{"formula": "Si(100)-2×1 fully covered by Br-Si-Si-Br dimers", "case": "one impact of a neutral 25 eV Br atom, incident along the surface normal, on a trajectory passing 0.93 Å from the Br atom 2.1 Å above the top and 0.70 Å from the Si atom at the top, substrate at 0 K, at the moment of maximum force on the projectile", "xc": "r2SCAN+rVV10 on r2SCAN geometries", "remark": "not checked against measurements; one trajectory, not a mean", "potential energy relative to the slab at rest and the projectile at infinity [eV]": 8.85}
{"formula": "MoS2 monolayer", "case": "one impact of a neutral 25 eV Ne atom, incident along the normal, aimed at a point 0.1 Å from the highest Mo atom, on a line that passes 1.77 Å from S at the top and 1.80 Å from S at the top, slab at 0 K, at the moment of the greatest force on the projectile", "xc": "PBEsol on r2SCAN geometries", "remark": "not checked against measurements; one trajectory, not a mean", "potential energy relative to the slab at rest and the projectile at infinity [eV]": 18.07}